DFT results

Zn₂TiGeN₄ (I4̄) by r²SCAN => volume 11.7 Å³/atom
LaMoO₄Cl (Pc) by r²SCAN => formation energy -2.78 eV/atom